DFT results

According to vdW-DF-C09, θ-CuGa2 has a density of states N(E) averaged over approximately EF ± 0.4 eV of 0.236 states/eV per atom.

At the LAK level, a (1 1 0)-oriented surface of B2 RbCl (d_slab = 8.2 Å) (remark: doubtful: it includes the strain energy of another functional's geometry) shows a surface energy of 0.26 J/m2.

According to MACE-MPA-0 (machine-learned potential), LaLuTaAsO8 (space group Cm, no. 8) has a formation energy of -2.86 eV atom⁻¹.

According to PBEsol, Hf2GeSiO8 (space group I-4) has a bulk modulus K of 241 GPa.

According to r2SCAN, BaSrNbTiO6 (space group P4/nmm) has a calculated bandgap of 0.00 eV.

According to PBE+D3(BJ), a neutral Se vacancy (site 3 of 4) in MoSSe (space group P3m1) (36-atom cell) has an average nearest-neighbor outward relaxation at the defect site of -0.033 angstrom and a maximum change in position of a host atom of 0.035 angstrom.

At the r2SCAN+D3(BJ) level, ordered BiSbSe1.5Te1.25S0.25 (space group Pm, no. 6) (remark: doubtful: it includes the strain energy of another functional's geometry) shows a mixing enthalpy with respect to R3m Bi2Sb2Se3Te3 and R3m Bi2Sb2Se3S3 of -4.462 meV per atom.

According to r2SCAN+SOC, a substitutional lead impurity at the titanium site (site 1 of 3) in Ti5SnN6 (space group C2/m, no. 12) (1 out of 10) has a density of states N(E) averaged over approximately EF ± 0.4 eV of 0.363 states/eV per atom.

According to PBEsol, a (11-20)-oriented surface of NiCuAl (space group P3m1, no. 156) (d_slab = 6.7 Å) (remark: doubtful: it includes the strain energy of another functional's geometry) has a surface energy of 1.70 J/m2.

According to optB88-vdW, Hf2ZrSTe5 (space group Cm) has a density of states N(E) averaged over approximately EF ± 0.4 eV of 0.245 states/eV per atom.

At the PW91 level, a (0 1 0)-oriented surface of ordered AlP0.75As0.25 (space group Cm, no. 8) (d_slab = 3.9 Å) shows a calculated bandgap of 2.24 eV.

According to MS2, a (001)-cut slab of Mo (~8 Å thick, outermost Mo replaced by Nb) has an electron work function of 3.91 eV.